DFT results

Formula & Symmetry & System & Functional & Result \\
\hline
Y2Sc3InN6 & C2/m & neutral Sc vacancy (site 1 of 2), 24-atom cell, from the pure elements & r2SCAN meta-GGA & defect formation enthalpy ΔH$_{f}$ 9.90 eV \\
BaSrZr2O6 & Pmm2 & - & DFT (PBEsol) & mass per unit volume 5.806 g/cm³; average distance from each atom to its closest neighbor 2.207 Å; a 4.153 Å; cell length b 5.878 Å; c lattice constant 5.897 Å; average bond length from Zr to its 6 closest atoms 2.081 Å \\